Formula & Symmetry & System & Method & Remark & Result \\
\hline
Hf$_{33.33}$O$_{66.67}$ glass & - & cobalt interstitial ($\mathrm{Co_{i}}$), ⟨…⟩ over sites & HSE06 & this method failed its lab check; a learned potential made the glass; the carrier often lies away from the defect & transition level above valence band (+4/+3) 0.98 eV; transition level below conduction band (+4/+3) 4.68 eV; transition level above valence band (+4/+2) 1.04 eV; transition level below conduction band (+4/+2) 4.62 eV \\
cubic antiperovskite Ca3GeO & Pm-3m & Fe on Ca's site & HSE06 & - & transition level above valence band (0/-1) 0.29 eV; transition level below conduction band (0/-1) 0.19 eV \\
rhombohedral perovskite lanthanum aluminium oxide & - & substitutional nitrogen impurity at the oxygen site ($\mathrm{N_{O}}$) & r2SCAN with HSE06 band edges & further charges may be stable & transition level above valence band (+3/+2) 1.09 eV; transition level below conduction band (+3/+2) 4.22 eV; transition level above valence band (+2/+1) 1.09 eV; transition level below conduction band (+2/+1) 4.22 eV \\
indium orthovanadate-V & - & vanadium on the indium site & DD-RSH-CAM & further charges may be stable & transition level above valence band (+1/0) 2.44 eV; transition level below conduction band (+1/0) 1.43 eV \\